Calculated properties

Calculations on an H interstitial defect near the Al₂O₃–Al₀.₂₅Ga₀.₇₅N(0001) interface (Ga-face (0001) Al₀.₂₅Ga₀.₇₅N/amorphous Al₂O₃ interface 1, 5.1 Å on the a-Al₂O₃ side, bonded to 1 O in charge state +1, to 2 Al in charge state -1) with HSE06 hybrid DFT (remark: one site in one model; one charge is only metastable; the H stays a proton, with its electrons on the stack's own atoms; this method missed its lab check; includes rebonding) yield an ε_vert(0→+1) − E_VBM(Al₀.₂₅Ga₀.₇₅N) of 2.69 eV, a lattice relaxation energy following the vertical 0 → +1 transition of 2.26 eV and a mass-weighted atomic displacement on charge capture or emission, ΔQ (+1/0) of 3.4 amu^½ Å. Calculations on an O vacancy near the interface of SiO₂ on the polar faces of Al₀.₂₅Ga₀.₇₅N (interface 1, a-SiO₂ on the metal face of Al₀.₂₅Ga₀.₇₅N(0001), 1.4 Å into the SiO₂, Ga/Si coordination 1/2) with HSE06 hybrid DFT (remark: one site in one model; a metastable level; includes a wider rearrangement of the stack; the carrier is trapped on other atoms nearby; not converged with the cell's size; this method missed its lab check) yield an ε_vert(+1→+2) − E_VBM(Al₀.₂₅Ga₀.₇₅N) of 1.52 eV, a lattice relaxation energy following the vertical +1 → +2 transition of 1.32 eV and a mass-weighted atomic displacement on charge capture or emission, ΔQ (+2/+1) of 4.3 amu^½ Å.